{"compound": "niobium monophosphide", "space_group": "#109", "system": "free-standing (112) slab, 0.66 nm thick,, 6 atomic layers, unlike faces with the top one Nb-terminated, with 3.4 O atoms/nm² adsorbed in an ordered layer on the top face, 300 K, current along [1-10]", "method": "RPBE on rescaled r2SCAN geometries", "remark": "not checked against measurements", "ballistic conductance per unit width G/W [G₀/nm]": 1.98, "Sharvin conductance per unit cross section G_Sh/A [×10¹⁵ S/m²]": 0.232, "ballistic conductance per unit area normalised by its bulk value": 3.39, "(σ/τ)/(σ/τ)_bulk at equal constant τ": 1.17}
{"compound": "self-trapped holes (a peroxide at charge +2) in amorphous InGaZnO4 (cooled at 270 K/ps)", "method": "HSE", "remark": "a learned potential made the glass; not checked against measurements, and a related check on crystals missed", "standard deviation of the (+2/0) charge transition level across sites at the top of the valence band [eV]": 0.19, "standard deviation of the (+2/0) charge transition level above the VBM, across sites at the top of the valence band [eV]": 0.22}
{"compound": "Mn/Rh(111) (single adatom, 3% biaxial compression)", "method": "transition-state theory on RPBE with PBEsol's prefactor", "remark": "not checked against measurements", "jump rate per path along the easiest diffusion direction at 25 °C [s⁻¹]": 5.5e+10}
{"compound": "bare amorphous Al2O3", "system": "etch step *AlCl + HCl(g) → *AlCl-Cl + H (on 1 Cl) (HCl splitting its H-Cl bond; once the site has reacted with 1 HCl), at a site with one Al that starts bonded to O at 1.71, O at 1.79, O at 1.82 and Cl at 2.11 Å, 1.11 nm² cell", "method": "rev-vdW-DF2//r2SCAN+rVV10", "remark": "not checked against measurements; one patch of a glass that a learned potential made", "energy change on adsorption of the intact reactant (negative if bound) [eV]": -0.57}
{"compound": "N diffusion along the Σ9 (114)[1-10] symmetric tilt grain boundary in bcc Ta", "method": "r²SCAN", "remark": "this method missed its lab check", "E_m(N_i) along [1-10] [eV]": 2.01, "E_m(N_i) along [22-1] [eV]": 2.01}
{"compound": "low-cristobalite SiO2(101) carrying 4.9 single silanol (≡Si–OH) sites per nm²", "system": "etch step (*O)SiF(CH3)2 + HF(g) + NH3(g) → *OH + NH3(g) + SiF2(CH3)2(g) (HF breaking the last Si-O back bond, with NH3 as the proton's relay), 1.63 nm² cell", "method": "transition-state theory on rev-vdW-DF2//r2SCAN+rVV10", "remark": "r2SCAN+rVV10 missed its lab check on barriers; a barrierless path may exist; a higher saddle may lie on the way; a proton is already shared or passed in the adsorbed state; the products lie above the transition state", "base-10 logarithm of the first-order rate constant in s⁻¹ for reaction of the adsorbed reactant at 25 °C": -3.3, "base-10 logarithm of the first-order rate constant in s⁻¹ for reaction of the adsorbed reactant at 250 °C": 3.7, "base-10 logarithm of the first-order rate constant in s⁻¹ for reaction of the adsorbed reactant at 600 °C": 7.4}
{"compound": "unmodified cobalt (0001)", "system": "ordered monolayer of the carboxylic acid C7HF5O2 (R-COOH → RCOO* + ½ H2, R = pentafluorophenyl), 3.81 molecules per nm², 2 per cell", "method": "rev-vdW-DF2", "remark": "not checked against measurements", "energy of reaction per attached molecule starting from the unfunctionalised substrate and the gas (negative if downhill) [eV]": -1.52, "reaction energy per unit area relative to the uncoated surface and gas-phase molecules (negative = favorable) [eV/nm²]": -5.8, "φ (uncoated substrate) [eV]": 5.23}
{"compound": "monoclinic zirconium oxide", "space_group": "#14", "system": "Co at the Zr position (Co_Zr), charge 0, spin 5/2, about C1 symmetry, nucleus: O with 2 Zr at 2.02 to 2.03 Å and 1 Co at 2.06 Å, 2.06 Å from the atom with the most spin", "method": "HSE", "isotropic hyperfine parameter a for ¹⁷O [MHz]": -10.8, "anisotropic part b of the ¹⁷O hyperfine interaction (A∥ = a_iso + 2b) [MHz]": -4.15, "¹⁷O nuclear quadrupole coupling e²Qq/h [MHz]": -1.58, "EFG asymmetry parameter η": 0.50, "net spin within the atom's Voronoi cell [electrons]": 0.121, "l = 0 projected spin population in the atom's PAW sphere [electrons]": 0.007}
{"compound": "antiparallel bilayer of H-WTe2 midway between AbA BaB and AbA CbC stacking", "system": "sites lettered from the bottom, anions in capitals", "method": "rev-vdW-DF2", "remark": "not checked against measurements; sensitive to the choice of valence shells", "stacking energy relative to AbA BaB [meV per unit cell]": 43.31, "interlayer gap Δz between the interfacial atomic planes [Å]": 3.636}
{"compound": "amorphous In-Ga-Zn oxide (In:Ga:Zn = 3:2:1)", "system": "O atom (bonded to 1 In, 1 Ga and 1 Zn; to 1 In, 1 Ga and 2 Zn without the defect; 1.85 Å from the defect) at interstitial H (charge +1; as a hydroxyl; nearest metals Zn at 2.4 Å, In at 2.6 Å, Zn at 2.8 Å, Ga at 3.2 Å and Ga at 3.4 Å)", "method": "r²SCAN", "remark": "such values missed their lab check; a learned potential made the glass", "C_Q(¹⁷O) [MHz]": 4.03, "EFG asymmetry parameter η": 0.14}
{"compound": "ligand redistribution HfF4(g) + BBr3(g) → HfBrF3(g) + BBr2F(g)", "method": "ωB97X-D3(BJ)", "Δ_rS(298 K, 1 bar) [J/(mol K)]": 19.9, "ZPE contribution to the enthalpy of reaction [kJ/mol]": 2.5}
{"compound": "gaseous pyrimidine", "method": "G0W0@ωB97X-D3(BJ)//ωB97X-D3(BJ)", "binding energy of occupied level 1 counted down from the HOMO, degenerate levels counted once [eV]": 10.0, "binding energy of occupied level 2 counted down from the HOMO, degenerate levels counted once [eV]": 10.5, "binding energy of occupied level 3 counted down from the HOMO, degenerate levels counted once [eV]": 11.4, "binding energy of occupied level 4 counted down from the HOMO, degenerate levels counted once [eV]": 11.4, "binding energy of occupied level 5 counted down from the HOMO, degenerate levels counted once [eV]": 14.6, "binding energy of occupied level 6 counted down from the HOMO, degenerate levels counted once [eV]": 14.7}
{"compound": "In-Ga-Zn oxide (amorphous, 1:4:1 metal atomic ratio)", "system": "Ga atom (bonded to 5 O; 3.35 Å from the defect) at interstitial H (charge +1; as a hydroxyl; nearest metals Ga at 2.4 Å, In at 2.7 Å, Ga at 3.0 Å, Zn at 3.1 Å and Ga at 3.4 Å)", "method": "LAK on r2SCAN geometries", "remark": "such values missed their lab check; a learned potential made the glass", "NQCC C_Q for Ga-71 [MHz]": -11.6}
{"compound": "diplatinum silicide", "space_group": "#139", "system": "free-standing (101) slab, 0.33 nm thick,, 3 atomic layers, both faces Pt-terminated and cut 0.82 Å above the next Si layer, 300 K, current along [010]", "method": "PBEsol on rescaled r2SCAN geometries", "remark": "not checked against measurements", "ballistic conductance per unit width G/W [G₀/nm]": 3.74, "Sharvin conductance per unit cross section G_Sh/A [×10¹⁵ S/m²]": 0.883, "ballistic conductance per unit area normalised by its bulk value": 1.77, "(σ/τ)/(σ/τ)_bulk at equal constant τ": 1.33}
{"compound": "interstitial Cl in a stack of amorphous HfO2 between TiN(001) electrodes", "system": "2.3 Å from the electrode's outer plane at interface 1, 8.6×10¹³ per cm²", "method": "HSE", "remark": "one site in one model; the defect moves or rebonds away from this site", "Bader electrons gained by the electrode from the defect": -0.43, "net atomic charge of Cl from Bader analysis [e]": -0.71}
{"compound": "galena (lead sulphide)", "space_group": "#225", "system": "Sc at the Pb position (Sc_Pb)", "method": "r2SCAN+rVV10 with HSE06 band edges + a hydrogenic model with r2SCAN's band mass", "remark": "spin-orbit coupling matters here, and is left out; less sure for a partly filled d or f shell; this method missed its lab check", "charge-state transition level (0/+1) referenced to the VBM [eV]": 0.80, "donor ionization energy (0/+1) [eV]": 0.00}